gaseous Si(OMe)3(OAc)⁺, doublet, cation of: (acetato)trimethoxysilane; ωB97X-D3(BJ); Si Hirshfeld charge 0.63 e; lowest Hirshfeld group charge among the methoxy ligands -0.03 e; most positive Hirshfeld partial charge on a single methoxide ligand 0.12 e; Hirshfeld charge on the acetato ligand 0.30 e; integrated spin density on the Si atom (Hirshfeld partitioning) 0.01; min. Hirshfeld spin population of one OCH3 group 0.01
a 3-atom W cluster on monolayer 1T-HfS2, lowest heaped or upright form; r2SCAN+rVV10; r_min(W-W) within the cluster 2.34 angstrom; distance to the nearest surface S atom 2.33 angstrom; Bader net charge on the supported cluster (positive = electron-deficient) 1.42 e; Hirshfeld net spin population N↑ − N↓ of the cluster 0.0 μB; cluster–support adhesion energy, E_adh (gas-phase cluster fixed in the adsorbed geometry as reference, positive for binding) 6.64 eV
Mo3Al (space group Pm-3n), paired Mo and Al vacancies; RPBE (remark: the same calculation in r2SCAN missed its lab check on diffusion in compounds; a lower path may exist); migration energy barrier 1.47 eV; diffusion activation energy Q, E_f + E_m, stoichiometric composition at 300 °C 7.37 eV
SnO2:Se (P42/mnm, 2.08% of the O sublattice, [Se] = 1.1×10²¹ cm⁻³), periodic array of neutral dopants, at the undoped r2SCAN lattice, site symmetry m, no spin-orbit coupling; TASK on r2SCAN geometries (remark: the same calculation in HSE06 missed its lab check; another form is close in energy, and other methods may prefer it; other states lie between the host-like edges); computed change in the gap between the host-like VBM and CBM on doping 0.187 eV
gas-phase reaction Zr(OtBu)4 + NH3 → Zr(NH2)(OtBu)3 + tBuOH; PBE0-D3(BJ) (remark: not checked against measurements); ΔH(298 K) of reaction 81.7 kJ/mol; entropy of reaction, ΔS_rxn (T = 298 K, P = 1 bar) 12 J/(mol K)
Si2N2O on (001)-oriented Si, N atom (bonded to 3 Si at 1.68 to 1.72 Å; 3.7 Å into the amorphous Si2N2O from the interface) in a stack; HSE (remark: one small model of the interface); q_N (IAO, ground state) -1.16 e
CH3NC(CH3)N_ads → CH3NC(CH2)N_ads + H_ads on aluminum-terminated RuAl(100); optB88-vdW//rev-vdW-DF2 (remark: not checked against measurements; the program warned about an electronic state); reaction energy with each species adsorbed separately -0.14 eV
rupture of the Si–Cl bond of the post-halogen-etch silicon model cluster Si(SiH3)3–Cl by H3PO4(aq), 3 added explicit waters, c(etchant) = 1 mol/L, along the associative path; ωB97M-V/C-PCM//B3LYP-D4 (remark: this method missed its lab check; the change with temperature is unreliable; rough, as its top isn't a saddle); log10(k_Eyring/s⁻¹) per bond at 80 °C with 1 mol/L etchant 3.2; log10(k_Eyring/s⁻¹) per bond at 160 °C with 1 mol/L etchant 3.2
gas-phase reaction S(NH2)2 → S(NH2) + NH2; a collision-limit estimate on ωB97M(2)//PBE0-D3(BJ) (remark: not checked against measurements); log10 k_∞ (s⁻¹), upper bound, 200 °C -9.5; log10 k_∞ (s⁻¹), upper bound, 300 °C -4.6; log10 k_∞ (s⁻¹), upper bound, 400 °C -1.1
gas-phase dissociative attachment (e + Al(SH)2 → SH + Al(SH)⁻); r2SCAN-D4//ωB97X-D3(BJ) (remark: not checked against measurements); thermochemical reaction threshold ΔE(0 K) 2.06 eV
indium gallium zinc oxide (ZnInGaO4) (space group R3m), As-on-Zn substitution (AsZn), ordered model, q = +1; GGA-PBEsol (remark: its small supercell probably lowers the symmetry; rough, as it relaxed to another structure than r2SCAN's; that move may be an artifact of one k-point); distance between As and its nearest O neighbour 1.92 angstrom; As–O stretching force constant for the nearest O atom 7.7 eV/Å²; distance between As and its 2nd closest neighboring O atom 1.95 angstrom; k_stretch(As–O) for the 2nd closest O atom to As 6.1 eV/Å²; distance between As and its 3rd closest O neighbor 1.97 angstrom; As–O stretching force constant for the 3rd nearest O atom 3.4 eV/Å²
gas-phase dissociative electron attachment e⁻ + PH(tBu) → PH + tBu⁻; CCSD(T)//ωB97X-D3(BJ) (remark: not checked against measurements); thermochemical reaction threshold ΔE(0 K) 2.61 eV
Ti5Si3 (space group P63/mcm), interstitial Ti, having pushed one Si off its site; r²SCAN; relaxation volume V_rel calculated with a supercell of 192 lattice sites 18.1 Å³; d_min(defect–Ti) 2.66 angstrom
wurtzite gallium nitride, Nb-on-Ga substitution (NbGa); HSE; PL FWHM (300 K, hole capture, initial charge +1) 0.57 eV
monoclinic arsenic selenide (space group P21/c), Zn in an interstitial position (Zn_i); r2SCAN+rVV10 with HSE06 band edges (remark: a lower state may be missing); 0–0 transition energy for hole capture starting from charge state 0 1.14 eV; reorganization energy for hole capture by the q = 0 defect 0.47 eV; average vibrational quantum for hole capture by a center of charge 0 14 meV; Huang–Rhys factor (lower bound) for hole capture in the 0 charge state 33.2; classical activation barrier to radiationless hole capture at a centre of charge 0 0.24 eV; PL FWHM (300 K, hole capture, initial charge 0) 0.37 eV
bare W(110), reaction HfCp(NMe2)3 → C11H22HfN3* + H* (by C-H scission; HfCp(NMe2)3 = (cyclopentadienyl)tris(dimethylamido)hafnium) at a full inhibitor layer of butanoic acid (bound by nPrCOOH → C4H7O* + O* + ½ H2; 4.0 per nm²), 1.48 nm² cell; optB88-vdW//r2SCAN+rVV10 (remark: not checked against measurements; a product has no bond to the surface, and might desorb); reaction energy from the separated reactants to the adsorbed products -0.65 eV